Calculated properties

At the HSE06 level, a N substitutional on O in bixbyite In₂O₃ (space group Ia-3) (charge +2, spin 1/2, about C1 symmetry, nucleus: In with 5 O at 2.14 to 2.19 Å and 1 N at 2.29 Å, 2.29 Å from the atom with the most spin) shows a ¹¹⁵In nuclear quadrupole coupling constant of 125 MHz, an asymmetry parameter of the electric-field-gradient (EFG) tensor of 0.52, a site spin magnetisation (Voronoi-cell integration) of -0.002 electrons, a N_s↑ − N_s↓ in the atom's PAW sphere of -0.004 electrons, a N_p↑ − N_p↓ in the atom's PAW sphere of -0.002 electrons and an integrated d spin density inside the atomic PAW sphere of 0.002 electrons.